Calculated properties

crystal  space group  system  functional  remark  result
Ce-substituted Pca2₁ ZrO$_{2}$, 6.25% of cation sites  -  (111) film at -1% biaxial strain, one quasi-random Zr30Ce2O64 cell, uniform polarization reversal with oxygen crossing the cation planes, through Pbcm  r2SCAN+rVV10  not checked against measurements  switching barrier 125.0 meV per formula unit; energy of the reversed state relative to the start, with the dopants left in place 2.5 meV per formula unit; spontaneous polarization (half the charge switched along c) 67.0 μC/cm²; spontaneous polarization (normal to the film) 39.5 μC/cm²
slab model of the orthorhombic Pca21 HfO$_{2}$ (001) surface (free-standing, 2 cation layers)  -  polar axis c, 1×2 cell, with 1 × (O²⁻ added on the positive face and O²⁻ taken off on the negative face) per 52 Å² cell, faces named by its polarization as cut  r2SCAN+rVV10  not checked against measurements; the film left that phase as it relaxed, and what it became depends on the search  effective coordination number in cation layer 1 (counted from the polarization's positive face) 4.9; effective coordination number in cation layer 2 (counted from the polarization's positive face) 4.9
low-cristobalite SiO$_{2}$(101) (single-silanol coverage: 4.9 nm⁻²)  -  band of the antisymmetric Si-O stretch of O bonded to two Si (one mode per cell) at the reacting site after the step O-SiH2I* + H2O → O-SiH2(OH)* + HI (earlier: SiH2I2 binds at O-H and loses I as HI), 1.6 nm² cell  r2SCAN+rVV10  the product may have lower forms  mean length of the stretching bonds 1.610 Å; Cartesian force constant between the bond's two atoms (along the bond) 27.7 eV/Å²
tungsten silicide WSi$_{2}$  I4/mmm  freestanding [100]-oriented nanowire, 1.06 nm in diameter,, 21 atoms per repeat, as W7Si14  PBEsol on rescaled r2SCAN geometries  not checked against measurements  excess energy over the bulk crystal (0 K) 0.875 eV/atom; excess energy per nominal surface area (0 K) 2.77 J/m²
Si-substituted wurtzite AlN (cation-site fraction 6.25%) with compensating cation vacancies (cation-site fraction 2.08%)  -  (0001) film at -1% biaxial strain, one quasi-random Al44Si3N48 cell  PBEsol  the same calculation in HSE06 missed its lab check  theoretical band gap (counting any defect levels) 2.65 eV
reaction Ru(C6H6)(tmm)* + O* → Ru(cyclo[CCHCHCHCHCH])(tmm)* + OH* on Ru(0001)  -  tmm: trimethylenemethane  harmonic transition-state theory on RPBE//rev-vdW-DF2  -  log10 of the forward rate constant in s⁻¹ (200 °C, per site at unit coverages) -2.9; log10 of the forward rate constant in s⁻¹ (300 °C, per site at unit coverages) -0.2; log10 of the forward rate constant in s⁻¹ (400 °C, per site at unit coverages) 1.7; log10 of the backward rate constant in s⁻¹ (300 °C, per site at unit coverages) -11.7
an isolated pair of neutral Na and Pb atoms  -  lowest electronic state found, relative to the separate atoms  scalar-relativistic LDA  not checked against measurements  interaction energy (0.25 Å apart) 8594.0 eV; interaction energy (0.3 Å apart) 5526.8 eV; interaction energy (0.35 Å apart) 3734.8 eV; interaction energy (0.4 Å apart) 2619.4 eV; interaction energy (0.45 Å apart) 1879.4 eV; interaction energy (0.5 Å apart) 1370.0 eV
supported Rh_2 cluster on NH$_{2}$- and NH-covered β-Si$_{3}$N$_{4}$(10-10) (4.5 and 4.5 per nm², respectively)  -  lowest heaped or upright form  r2SCAN+rVV10  may include a change of the surface itself; an atom lies within the surface  shortest Rh-Rh distance within the cluster 2.34 Å; shortest distance to a surface N atom 2.01 Å; net Bader charge on the cluster -0.24 e; net Hirshfeld spin moment on the cluster 0.0 μB; adhesion energy against the free cluster frozen in this shape (positive if bound) 2.43 eV